Simulation summary

K₂Na₂ThO₄ (C2/m, #12) by r2SCAN shifted to the HSE06 gap => n (λ = 589 nm, E at 21° to c) 1.70, refractive index n_b at 589 nm 1.73, refractive index n at 58° from [100] (λ = 589 nm) 1.79
CsGdCdO3 (Cmcm) by r2SCAN shifted to the HSE06 gap => refractive index along the a axis at 589 nm 1.92, refractive index n_b at 589 nm 1.86, refractive index along the c axis at 589 nm 1.98